First-principles data

When TaPd [P4/nmm, #129] is calculated with LAK, the electronic density of states near the Fermi level (within about 0.4 eV) is 0.511 states/eV per atom.